At the CHGNet 0.3.0 (machine-learned potential) level, In3GaO6 [R3] (+0.8% biaxial strain in the (10-10) plane) shows a volume of 12 A^3/atom.
According to r2SCAN, BiVO₄ [P4/nbm, #125] (+2% isotropic strain within the (001) plane) has a theoretical band gap of 1.6 eV.
At the r2SCAN level, In₄AlAs₃Sb₂ [Cm, #8] (remark: doubtful: so small a gap may close between the k-points) shows a theoretical band gap of 0.1 eV.
According to PET-OMAD-S (machine-learned potential), Cs₄GaNbBr₁₂ [R3̄m, #166] ([11̄00] axis strained uniaxially by -0.5%) has an E_strain of 0.044 meV atom⁻¹ and a uniaxial stress σ (positive in tension) of -0.087 GPa.
At the PBE+U level, Rb₃MnF₆ [P1̄, #2] shows a highest spin magnetic moment among all atomic sites of 3.820 μ_B.
At the HSE06@PBE level, a sheet of Ga2SeS (remark: doubtful) shows a conduction band minimum below the vacuum level of 3.5 eV.
Experiment gives Cu3Se2 (P-421m) a formation enthalpy of -96.8 kJ/mol (298 K). At the PET-OMat-S (machine-learned potential) level, Cu₃Se₂ [P4̄2₁m, #113] shows a formation enthalpy of -0.1 eV atom⁻¹.
According to LDA, HfZrS3Se [P3m1] has a theoretical band gap of 0.3 eV.
At the PET-OMAD-S (machine-learned potential) level, TiSiC₂ [R3m, #160] ([0001] axis strained uniaxially by +1.6%) shows a frequency of the lowest Γ-point optical mode (negative values denote imaginary frequencies) of 160.4 cm⁻¹.
According to r2SCAN, MgZn₄S₅ [R3m, #160] ([112̄0] axis strained uniaxially by -3.6%) has a unit-cell edge length a of 3.850 Å, a length of lattice vector c of 47.54 Å, a density of 3.740 g/cm3, an average nearest-neighbor distance of 2.333 Å, a distance from zinc to the closest atom in its first coordination shell of 2.325 Å and a longest Zn bond length in the first coordination shell of 2.346 Å.
At the SevenNet-l3i5 (machine-learned potential) level, LiBa2LaTi4O12 [I4/mmm] shows a volume of 12 A^3/atom.
According to LAK, Pb₃Si [P3m1, #156] has a formation enthalpy of 0.4 eV atom⁻¹.